## bixbyite In2O3 (Ia-3), oxygen-site selenium (Se_{O}), neutral, 1e20 defects/cm³
HSE06 (partly with r2SCAN force constants) + T-matrix and Boltzmann transport results
remark: the same calculation in r2SCAN missed its lab check
lattice thermal conductivity at 300 K with defect scattering from the mass difference only: 12.4 W/m·K
lattice thermal conductivity at 300 K with defect scattering from force-constant changes only: 10.9 W/m·K

## MgO, magnesium-site lanthanum (La_{Mg}), charge +1, no free-carrier scattering, 1e20 defects/cm³
HSE06 (partly with r2SCAN force constants) + T-matrix and Boltzmann transport results
remark: the same calculation in r2SCAN missed its lab check on dopants that give free carriers
lattice thermal conductivity at 300 K with defect scattering from the mass difference only: 43.6 W/m·K

## 4H-SiC, silicon-site phosphorus (P_{Si}), 4H polytype, quasi-cubic (k) Si site, charge +1, no free-carrier scattering, averaged over directions
PBEsol (partly with r2SCAN force constants) + T-matrix and Boltzmann transport results
remark: the same calculation in r2SCAN missed its lab check on dopants that give free carriers; the defect's scattering is probably a little low
lattice contribution to the thermal conductivity at 300 K with 1 × 10¹⁷ defects per cm³: 425 W/m·K
lattice thermal conductivity (LTC) with 1 × 10^18 defects/cm^3 at T = 300 K: 425 W/m·K
lattice thermal conductivity at 300 K for a defect concentration of 1 × 10¹⁹ cm⁻³: 424 W/m·K
k_ph (300 K, defect conc. 1e20 cm⁻³): 408 W/m·K
κ_ph (T = 300 K, n_def = 1 × 10²¹ cm⁻³): 325 W/m·K

## AlN, nitrogen-site selenium (Se_{N}), charge -1, no free-carrier scattering, 1e20 defects/cm³, averaged over directions
r2SCAN + T-matrix and Boltzmann transport results
remark: this method missed its lab check on dopants that give free carriers; the defect's scattering is probably a little low
lattice thermal conductivity at 300 K with defect scattering from force-constant changes only: 173 W/m·K